orthorhombic Ru2Ge3(010) slab, 2 Ge termination above 2 Ru
functional: r2SCAN meta-GGA
outer atoms move out from slab middle (Ge): -0.58 Å

Ba2ZnO2F2(105) slab (space group #139), a half layer of O termination above BaF, from the bulk band edges
functional: HSE06 hybrid DFT
ionization energy: 3.39 eV

Cu3Sn (space group #194), V_Cu (q = 0) defect, Cu-rich
functional: r2SCAN meta-GGA
unrelaxed formation energy: 0.46 eV
change of net moment: 0.0 μB

Mo2MnB2(201) slab (space group #127), B termination above Mo
functional: r2SCAN meta-GGA
surface energy: 3.01 J/m2

orthorhombic Ca2Si(100) slab (space group #62), Ca termination above Ca, from the bulk band edges
functional: HSE06 hybrid DFT
ionization energy: 2.44 eV

BaMg2Si2 (space group I4/mmm), (103) surface, ending in Mg over Si
functional: r2SCAN meta-GGA
outer atoms move out from slab middle (Mg): -0.17 Å

wurtzite AlN, Ge_Al-Li_Al associate
functional: HSE06 hybrid DFT
net spin moment (charge 0): 1 μB
net spin moment (charge -1): 0 μB

AuBe5-type ZrNi5(100) slab (space group #216), a half layer of Ni termination above 2 Ni
functional: r2SCAN meta-GGA
work function: 4.70 eV

BaSe2 (space group C2/c), (20-1) surface, ending in Se over Ba, from the bulk band edges
functional: r2SCAN+rVV10
electron affinity: 3.13 eV

CaLa2Ag3(001) slab (space group #123), a half layer of Ca termination above Ag
functional: r2SCAN meta-GGA
surface energy: 0.92 J/m2

antiperovskite La3AlN(110) slab, a half layer of La termination above LaAlN
functional: r2SCAN+rVV10
surface energy: 1.14 J/m2

orthorhombic Si2N2O, Na_i migration, charge state +1
functional: RPA+ on r2SCAN's orbitals
remark: this method missed its lab check
migration barrier (along [0 0 1]): 0.56 eV

CaAl12O19(10-10) slab (space group #186), Ca (out of CaAl6O2) termination above O, a half layer of O, Al6O2 (out of CaAl6O2) and 2 O, from the bulk band edges
functional: r2SCAN meta-GGA
electron affinity: 1.01 eV

Ba4B2ON4 (space group Cmce), Ba vacancy, site 8f at 0 0.19 0.31, in the growth that favours it most
functional: r2SCAN with HSE06 band edges
formation energy with Fermi level in mid gap: 2.22 eV

BaRuO4F(001) slab (space group #2), 2 O termination above Ru
functional: r2SCAN meta-GGA
work function: 5.05 eV

Ca2Pt2Ga(001) slab (space group #15), Ga termination above Ca
functional: r2SCAN meta-GGA
work function: 3.49 eV

KSi2P3 (space group C2/c), interstitial Si
functional: r2SCAN with HSE06 band edges
remark: further charges may be stable
unpaired electrons (charge +3): 1
unpaired electrons (charge +2): 0.00
unpaired electrons (charge +1): 1
unpaired electrons (charge 0): 2

CoO2 (space group #12)
functional: r2SCAN+U+rVV10
layer thickness between outermost nuclei: 1.87 Å
layer strain when freed: -0.2 %
layer spacing in the crystal: 4.37 Å
shortest contact between layers: 2.96 Å

Ca2Sb2S5 (space group #14), V_Sb defect, site 4e at 0.12 0.74 0.57
functional: r2SCAN+rVV10 with HSE06 band edges
unpaired electrons (charge +1): 0.00
unpaired electrons (charge -1): 0.00
unpaired electrons (charge -2): 1
unpaired electrons (charge -3): 0.00

CaCoP2O7(001) slab (space group #2), O termination above O and CaP
functional: r2SCAN+U
moment within spheres of topmost atoms (Co): 2.59 μB

2H-CuScO2 (space group #194), Sc_Cu defect
functional: HSE06 hybrid DFT
transition level above valence band (+2/+1): 1.95 eV
transition level below conduction band (+2/+1): 1.72 eV
transition level above valence band (+1/0): 2.71 eV
transition level below conduction band (+1/0): 0.96 eV
transition level above valence band (0/-1): 2.88 eV
transition level below conduction band (0/-1): 0.79 eV

ordered Mg0.2Cd0.8S(132) slab (space group #82), MgCd4S5 termination above MgCd4S5
functional: r2SCAN+rVV10
mean surface energy: 0.63 J/m²
mean tensile surface stress averaged over directions: 0.1 N/m

hexagonal La2O3 (space group #164), Si_La-V_La associate
functional: r2SCAN meta-GGA
remark: the host may rearrange around Si_La–v_La(-4); Si_La–v_La(-4) may not be converged; Si_La–v_La can rearrange into a lower defect
transition level above valence band (-2/-4): 4.28 eV

B2 MgPd(111) slab, a half layer of Pd termination above Mg
functional: r2SCAN meta-GGA
outer atoms move out from slab middle (Pd): -0.35 Å